DFT results

When the recoil ejection of Hf from the surface of fluorinated m-HfO2(001), 7.6 F nm⁻² in bridging sites (kick 50° from the outward normal at a random open azimuth to the Hf atom, which has 4 Hf-O and 2 Hf-F bonds to the surface and lies 1.13 Å below the highest atom, 1.06 nm² cell at 0 K, one trajectory after a recoil of 36.23 eV) is calculated with r2SCAN molecular dynamics (remark: may be off, as the trajectory didn't conserve energy well), the angle of its flight from the normal (as the HfO2 comes clear) is 67 degrees, the kinetic energy of its lateral motion (as the HfO2 comes clear) is 8.63 eV, the kinetic energy of its rotation and vibration (as the HfO2 comes clear) is 2.41 eV, the kinetic energy of the slab (as the HfO2 comes clear) is 4.69 eV and the largest displacement in the slab (as the HfO2 comes clear) is 1.64 Å.
We ran r2SCAN molecular dynamics on the recoil ejection of AlF from the surface of reconstructed OH-terminated amorphous Al2O3 surface after OH-to-F exchange at 5.4 nm⁻² (AlF given 12.31 eV along the outward surface normal as one unit, bound to the surface by 2 Al-O and 2 Al-F bonds, Al 1.39 Å beneath the top atom, 1.11 nm² cell, T = 0 K, one MD run) (remark: a learned potential made the glass) and found that its angle of its flight from the normal (as the AlF3 comes clear) is 38 degrees, its kinetic energy of its lateral motion (as the AlF3 comes clear) is 0.49 eV, its kinetic energy of its rotation and vibration (as the AlF3 comes clear) is 3.36 eV, its kinetic energy of the slab (as the AlF3 comes clear) is 1.03 eV and its largest displacement in the slab (as the AlF3 comes clear) is 0.41 Å.
We ran r2SCAN molecular dynamics on the recoil ejection of Cl from the surface of initially bare Si(100), with buckled dimers (p(2×2)), then modified (added Cl: 10.2 per nm²) (kick along the outward normal to the Cl atom, which has 1 Cl-Si bond to the surface and is outermost, 1.18 nm² cell at 0 K, one trajectory after a recoil of 3.683 eV) and found that its angle of its flight from the normal (as the Cl3Si comes clear) is 36 degrees, its kinetic energy of its lateral motion (as the Cl3Si comes clear) is 0.08 eV, its kinetic energy of its rotation and vibration (as the Cl3Si comes clear) is 0.54 eV, its kinetic energy of the slab (as the Cl3Si comes clear) is 0.23 eV and its largest displacement in the slab (as the Cl3Si comes clear) is 0.25 Å.
When the recoil ejection of SiCl(OH) from the surface of reconstructed amorphous SiO2 with OH, plus 1.4 HCl per nm² (SiCl(OH) launched as a whole with 17.84 eV along the outward normal, its Si having 2 bonds to surface O and lying 2.65 Å below the outermost atom, 1.45 nm² surface cell, T = 0 K, single trajectory) is calculated with r2SCAN molecular dynamics (remark: may be off, as the trajectory didn't conserve energy well; a learned potential made the glass), the angle of its flight from the normal (as the SiClO(OH) comes clear) is 41 degrees, the kinetic energy of its lateral motion (as the SiClO(OH) comes clear) is 0.27 eV, the kinetic energy of its rotation and vibration (as the SiClO(OH) comes clear) is 2.19 eV, the kinetic energy of the slab (as the SiClO(OH) comes clear) is 4.65 eV and the largest displacement in the slab (as the SiClO(OH) comes clear) is 2.04 Å.